Calculated properties

gas-phase reaction AsH2(nPr) → AsH3 + propene
functional: CCSD(T)//PBE0-D3(BJ)
remark: not checked against measurements
activation enthalpy at 298 K (one step): 257.6 kJ/mol

α-Al2O3 (R-3c), In on Al's site, charge 0, atom: Al with 6 O at 1.86 to 1.96 Å, 3.7 Å from the defect
functional: r²SCAN
Bader charge of Al (ground state): 2.51 e
change in the Bader charge of Al (from the perfect crystal): 0.00 e

gaseous P(SH)2, name: bis(sulfanyl)phosphorus
functional: ωB97X-D3(BJ)
P-S distance (center to ligand): 2.091 Å
S-P-S angle: 94 degrees

Ir(100) with one Ir atom 3.8 Å below the surface replaced by N, N does not stay on-site when relaxed
functional: r2SCAN+rVV10 on rescaled rev-vdW-DF2 geometries
remark: the same calculation in rev-vdW-DF2 missed its lab check on pure metals; the real surface reconstructs, unlike this one
substitution energy (N taken from gaseous NH3 minus 3/2 H2, Ir returned to solid Ir): 4.94 eV

isolated neutral Mg–S diatomic system, zero of energy at infinitely separated atoms, lowest electronic state obtained
functional: scalar-relativistic r2SCAN
remark: not checked against measurements
interaction energy (1.5 Å apart): 5.513 eV
interaction energy (1.6 Å apart): 2.445 eV
interaction energy (1.8 Å apart): -0.984 eV
interaction energy (2 Å apart): -2.215 eV

an isolated pair of neutral N and Ge atoms, lowest electronic state found, head-on collision, by centre-of-mass energy
functional: scalar-relativistic MP2
remark: not checked against measurements
distance of closest approach (at 1000 eV): 0.3838 Å
distance of closest approach (at 3000 eV): 0.2392 Å

dysprosium-doped ZrO₂ in the polar Pca2_1 phase, Dy on 6.25% of cation sites with compensating V_O on 1.56% of O sites, zero external stress, one Zr₃₀Dy₂O₆₃ SQS supercell, one domain, index 1 for the long axis and 3 for the polar axis, pointing along P relative to fluorite
functional: r2SCAN+rVV10
remark: not checked against measurements
piezoelectric constant d33: -2.7 pm/V
piezoelectric constant d31: -1.4 pm/V
piezoelectric constant d32: -3.5 pm/V
piezoelectric constant d15: -2.3 pm/V
piezoelectric constant d24: 8.7 pm/V
piezoelectric constant d33,f of a clamped film (along c): -4.25 pm/V

isolated slab with 8 metal-atom layers built from bulk ferroelectric Pca21 HfO₂ in the (110) orientation, P ∥ c, 5 H₂O(ads) per face, 36 Å² cell
functional: r2SCAN+rVV10
remark: not checked against measurements; some molecules are loosely bound and turn easily; sensitive to the arrangement of H
change from the bulk in the spacing between cation layers 7 and 8 (counted from the face with the higher vacuum level): 2.0 %